Simulation summary

Compound & System & Functional & Remark & Result \\
\hline
surface reaction CHC(CF3)O* + O* ⟶ CC(CF3)O* + OH* on the Ru(0001) slab & - & harmonic transition-state theory on RPBE//rev-vdW-DF2 & - & log10 of the forward rate constant in s⁻¹ at 200 °C, per site at unit coverages -2.3; log10 of the forward rate constant in s⁻¹ at 300 °C, per site at unit coverages 0.5; log10 of the forward rate constant in s⁻¹ at 400 °C, per site at unit coverages 2.4; log10 of the reverse rate constant in s⁻¹ at 300 °C, per site at unit coverages 4.8 \\
the reaction HCOOH* → HCO* + OH* on Mo(110) precovered with 10.7 F per nm² & 1.12 nm² cell & harmonic transition-state theory on rev-vdW-DF2 & this method missed its lab check on clean surfaces' barriers; the layer rearranges into a higher form than its reference, and a lower one may exist; the layer has a lower arrangement that the search missed; the barrier may be too high, as the path starts above the reactants' lowest state & log10 of the rate constant of the forward reaction in s⁻¹ at 200 °C 7.9; log10 of the rate constant of the forward reaction in s⁻¹ at 300 °C 8.8; log10 of the rate constant of the forward reaction in s⁻¹ at 400 °C 9.4; log10 of the reverse rate constant in s⁻¹ at 300 °C, per site at unit coverages -5.2 \\